{"compound": "Ba2Ni4CuSi4", "space_group": "C2/m, #12", "method": "DFT (r2SCAN)", "interband ε_2 at 3 eV": 7.9, "interband ε_2 at 5 eV": 6.7}
{"compound": "Tl2ZnMnF6", "space_group": "Fm-3m, #225", "method": "hybrid DFT (HSE06)", "size of the largest magnetic moment inside any manganese atomic sphere [Bohr magnetons]": 4.29}
{"compound": "Cs2RbWF6", "space_group": "Fm-3m", "method": "r2SCAN+U", "energy above the hull (EAH) [meV/atom]": 0.0, "mass per unit volume [g/cm3]": 5.13}
{"compound": "Tl3DyBi2S6", "space_group": "C2/m, #12", "method": "r2SCAN+rVV10", "heat of formation [eV per atom]": -0.92}
{"compound": "Ni2IrPdSi2", "space_group": "P4mm, #99", "method": "DFT (r2SCAN)", "incompressibility [GPa]": 235}
{"compound": "CsNa2PuF6", "space_group": "R3, #146", "method": "DFT (r2SCAN)", "energy above the hull (EAH) [meV/atom]": 66, "crystal binding energy relative to isolated atoms [eV per atom]": 4.51, "mass per unit volume [g/cm3]": 5.14, "formation energy E_f calculated with spin–orbit coupling (SOC) [eV per atom]": -3.368}
{"compound": "LaPd2CuGa2", "space_group": "Cmmm, #65", "method": "DFT (r2SCAN)", "magnitude of the Pd quadrupole coupling constant [MHz]": 59.4, "highest nuclear quadrupole resonance frequency of palladium [MHz]": 15.9, "zz component of the Cu electric-field-gradient tensor in its principal axis system [×10²¹ V/m²]": -0.80, "electric field gradient asymmetry η at the copper nucleus": 0.04, "magnitude of the Cu quadrupole coupling constant [MHz]": 4.26, "highest nuclear quadrupole resonance frequency of copper [MHz]": 2.13}
{"compound": "La4SbSe2S", "space_group": "Imma, #74", "method": "r2SCAN+rVV10", "N(E_F) [per eV per atom]": 0.51}
{"compound": "Ba2SrWO6", "space_group": "C2/m", "method": "DFT (r2SCAN)", "incompressibility [GPa]": 114}
{"compound": "CrMn6P4", "space_group": "P-6m2, #187", "method": "DFT (r2SCAN)", "R(450 nm) [%]": 49, "R(550 nm) [%]": 50, "R(633 nm) [%]": 51, "R(650 nm) [%]": 51}
{"compound": "Rb6GeBr8", "space_group": "R-3, #148", "method": "r2SCAN+rVV10", "centroid of the occupied Br 4p PDOS (E_VBM = 0) [eV]": -1.33}
{"compound": "CuInTe2", "space_group": "I-42d", "method": "r2SCAN+rVV10", "valence-band separation E_v1 − E_v2 [eV]": 0.00}
{"compound": "CoNi3Si4", "space_group": "Pm, #6", "method": "DFT (r2SCAN)", "cell volume per atom [Å^3/atom]": 11.8}
{"compound": "Cs4NaCuO2Se", "space_group": "P4/mmm", "method": "r2SCAN+rVV10 shifted to the HSE06 gap", "zero-frequency electronic refractive index": 1.85, "ε_inf": 3.44, "n(589 nm)": 1.93, "Δn(λ → ∞)": 0.001, "optical birefringence at 589 nm": 0.004, "absorption threshold for vertical transitions at α = 1 μm⁻¹ [eV]": 3.18}
{"compound": "Sc3IrAu2", "space_group": "P4/mmm, #123", "method": "DFT (r2SCAN)", "remark": "elastically unstable", "elastic constant C11 [GPa]": 133, "elastic constant C12 [GPa]": 156, "elastic constant C13 [GPa]": 114, "elastic constant C33 [GPa]": 175, "elastic constant C44 [GPa]": 60.8, "elastic constant C66 [GPa]": 53.6}
{"compound": "Mn3Fe2Ge3O12 garnet", "method": "r2SCAN+U", "calculated VBM–CBM gap [eV]": 2.31}
{"compound": "Hf2Pd9In", "space_group": "P4/mmm", "method": "DFT (r2SCAN)", "number of 5p electrons per indium atom in filled states": 1.9, "occupied In 5p band center relative to the Fermi level [eV]": -3.73}
{"compound": "BaCu4F12", "space_group": "Im-3m", "method": "DFT (r2SCAN)", "R(450 nm) [%]": 24, "R(550 nm) [%]": 31, "R(633 nm) [%]": 22, "R(650 nm) [%]": 22}
{"compound": "Ca5Au4Ga", "space_group": "P4/mmm, #123", "method": "DFT (r2SCAN)", "R(450 nm) [%]": 42, "R(550 nm) [%]": 50, "R(633 nm) [%]": 67, "R(650 nm) [%]": 71}
{"compound": "TiNiSn", "space_group": "Pnma, #62", "method": "DFT (r2SCAN)", "density of states at the Fermi energy including spin-orbit interaction [per eV per atom]": 0.69}
{"compound": "Tl4AgZn3F12", "space_group": "Im-3m, #229", "method": "hybrid DFT (HSE06)", "size of the largest magnetic moment inside any silver atomic sphere [Bohr magnetons]": 0.62, "size of the largest magnetic moment inside any fluorine atomic sphere [Bohr magnetons]": 0.10}
{"compound": "ZrTi2Nb", "space_group": "P4/mmm, #123", "method": "DFT (r2SCAN)", "shortest Ti–Nb bond length [Å]": 2.82, "shortest Zr–Ti bond length [Å]": 3.04}
{"compound": "CrGeTe4", "space_group": "Imma, #74", "method": "hybrid DFT (HSE06)", "calculated VBM–CBM gap [eV]": 0.00}
{"compound": "Mn2FeCuN", "space_group": "P4/mmm, #123", "method": "DFT (r2SCAN)", "N(E_F) [per eV per atom]": 0.46}